First-principles data

CTi2O6 (C222) by DFT (PBE) → calculated smallest direct gap 3.101 eV
SrBi2TiO6 (R32) by AM05 → hole mass (harmonic mean over directions) 0.566 m_e